Simulation summary

Within DFT (PBEsol), a neutral Xe interstitial in TlCrF6 in R-3 (32-atom cell, from the pure elements) is found to have a formation enthalpy of 3.46 eV.

Within DFT (PBEsol), a neutral Y vacancy (site 2 of 2) in La12Y3Sc in P4/mmm (32-atom cell, from the pure elements) is found to have a formation enthalpy of 1.46 eV.

A neutral Ag vacancy (site 4 of 4) in AgAl in I4mm (24-atom cell, Al-rich) was studied in r²SCAN+D3(BJ), where its formation enthalpy equals 0.83 eV.

Within PET-OMat-S (machine-learned potential), a neutral P monovacancy (site 3 of 4) in ordered Ta0.5Nb0.5P in C2 (36-atom supercell, elemental reference states) is found to have a formation enthalpy of 4.07 eV.

Within HSE06 hybrid DFT, a neutral S antisite on the P site in CsVP2S7 in C2 (33-atom supercell, elemental reference states) is found to have a formation enthalpy of 3.13 eV.

A neutral P monovacancy (site 4 of 5) in In5GaP5Sb in Pmm2 (24-atom supercell, elemental reference states) was studied in MS1 (remark: doubtful: it includes the strain energy of another functional's geometry), where its formation enthalpy equals 2.71 eV.

A neutral Y monovacancy in YAu2Al2 in I4/mmm (25-atom supercell, elemental reference states) was studied in SCAN+rVV10 (remark: doubtful: it includes the strain energy of another functional's geometry), where its formation enthalpy equals 4.55 eV.

A neutral La self-interstitial in LaZrGe in P4/nmm (24-atom supercell, elemental reference states) was studied in DFT (PBEsol), where its formation enthalpy equals 1.53 eV.

Neutral F at an interstitial site in AuAsO3 in C2/m (30-atom supercell, elemental reference states) was studied in r2SCAN meta-GGA, where its formation enthalpy equals -0.38 eV.

A neutral Sn antisite on the Zr site (site 1 of 2) in Zr2TiSn2Se10 in P3m1 (45-atom supercell, elemental reference states) was studied in MACE-MPA-0+D3(BJ) (machine-learned potential), where its formation enthalpy equals 3.51 eV.

A neutral W monovacancy (4-fold site) in ordered WVS2.5Te1.5 in Pm (24-atom supercell, elemental reference states) was studied in HSE06+D3(BJ) (remark: doubtful: it includes the strain energy of another functional's geometry), where its formation enthalpy equals 3.74 eV.

Within SevenNet-l3i5 (machine-learned potential), a neutral Ta self-interstitial in VTaCSi in P-3m1 (32-atom supercell, elemental reference states) is found to have a formation enthalpy of 1.66 eV.

A neutral Nb monovacancy in Zr3NbCu2 in P4/mmm (24-atom supercell, elemental reference states) was studied in DFT (PBEsol), where its formation enthalpy equals 1.45 eV.

A neutral Pd vacancy (next to 6 Ba and 1 Rh) in Ba6RhPd2Au in R3 (30-atom cell, from the pure elements) was studied in HSE06 hybrid DFT (remark: doubtful: it includes the strain energy of another functional's geometry), where its formation enthalpy equals 0.91 eV.

A neutral Sc monovacancy in Sc2NiIn8 in P4/mmm (33-atom supercell, elemental reference states) was studied in r2SCAN meta-GGA, where its formation enthalpy equals 1.49 eV.

A neutral S monovacancy (next to 2 Mo and 1 W) in a sheet of NbW2Mo2S10 (30-atom supercell, elemental reference states) was studied in DFT (PBEsol), where its formation enthalpy equals 2.97 eV.

Within r2SCAN meta-GGA, a neutral Hg antisite on the Cd site in ordered Cd0.5Hg0.5Se0.5Te0.5 in R3m (28-atom supercell, elemental reference states) is found to have a formation enthalpy of 0.81 eV.

Within r2SCAN meta-GGA, a neutral Sc vacancy in Sc3IrO6 in R-3 (40-atom cell, from the pure elements) (remark: doubtful: two programs disagree under PBEsol) is found to have a formation enthalpy of 8.90 eV.

A neutral O interstitial in LaPd2O4 in I41/a (28-atom cell, from the pure elements) was studied in r2SCAN meta-GGA, where its formation enthalpy equals 1.69 eV.

A neutral Ag self-interstitial in K2NaAg3C6N6 in P-31m (54-atom supercell, elemental reference states) was studied in PET-OMAD-S (machine-learned potential), where its formation enthalpy equals 0.76 eV.

A neutral Mn antisite on the Al site in YMn2Al2C in P4/mmm (24-atom supercell, elemental reference states) was studied in HSE06 hybrid DFT (remark: doubtful: it includes the strain energy of another functional's geometry), where its formation enthalpy equals 1.25 eV.

Within GAM, a neutral vanadium monovacancy (next to 2 Al and 6 V) in V7Al in Cmmm (32-atom host supercell, Al-rich regime) (remark: doubtful: it includes the strain energy of another functional's geometry) is found to have a formation enthalpy of 3.74 eV.

Within r2SCAN meta-GGA, a neutral Al monovacancy in Zn3Al in I4/mmm (32-atom host supercell, Zn-rich regime) is found to have a formation enthalpy of 0.55 eV.

Neutral O at an interstitial site in TaCo2B4 in Immm (35-atom supercell, elemental reference states) was studied in HSE06 hybrid DFT (remark: doubtful: it includes the strain energy of another functional's geometry), where its formation enthalpy equals 4.22 eV.

A neutral Pb monovacancy in La5Pb3Se in P63/mcm (36-atom supercell, elemental reference states) was studied in optB88-vdW, where its formation enthalpy equals 2.85 eV.

A neutral O monovacancy (3-fold site) in LaBi2AlO6 in R3 (30-atom supercell, elemental reference states) was studied in r2SCAN meta-GGA, where its formation enthalpy equals 3.62 eV.

Neutral H at an interstitial site in MgZn6O7 in R3m (42-atom supercell, elemental reference states) was studied in SOGGA (remark: doubtful: it includes the strain energy of another functional's geometry), where its formation enthalpy equals 1.11 eV.

A neutral H interstitial in Hf2S3Se in P21/m (24-atom cell, from the pure elements) was studied in BEEF-vdW (remark: doubtful: it includes the strain energy of another functional's geometry), where its formation enthalpy equals 1.06 eV.

Within r2SCAN meta-GGA, a neutral Ni monovacancy (next to 4 In and 8 Ni) in TaNi6In in P4/mmm (32-atom supercell, elemental reference states) is found to have a formation enthalpy of 0.85 eV.

A neutral As monovacancy (site 1 of 3) in In6GaP4As3 in Cm (28-atom supercell, elemental reference states) was studied in DFT (PBEsol) (remark: doubtful: it relaxed to a cell whose proportions differ from the given one's by over 8%), where its formation enthalpy equals 2.51 eV.

Within DFT (PBEsol), a neutral H self-interstitial in Cs5HF4 in I4/m (30-atom supercell, elemental reference states) is found to have a formation enthalpy of 1.23 eV.

A neutral Cd interstitial in CdZn7S7Se in Pm (32-atom cell, from the pure elements) was studied in r2SCAN meta-GGA, where its formation enthalpy equals 3.63 eV.